Compound & Space group & Case & Functional & Remark & Formation energy [eV/atom] \\
\hline
Na2Li2Ba3SrH12 & P-4m2 & - & r2SCAN+D3(BJ) & doubtful: it includes the strain energy of another functional's geometry & -0.56 \\
Pt4Al2P3I3 & P3m1 & - & GGA-PBEsol & - & -0.37 \\
TaNbN2 & Pc & - & AM05 & - & -1.44 \\
TiNiSi & P4/nmm & - & MACE-MPA-0 (machine-learned potential) & - & -0.80 \\
InGaSe2 & P-3m1 & sheet, 1 layer & PBE+D3(BJ) & - & -0.43 \\
MgCd4O5 & Cm & - & PBE+D3 & doubtful: it includes the strain energy of another functional's geometry & -1.32 \\
SiGe2N4 & P21/m & - & RPBE & doubtful: it includes the strain energy of another functional's geometry & -0.16 \\
Hf2ZrS4Te2 & C2/m & - & PBE+D3(BJ) & - & -1.38 \\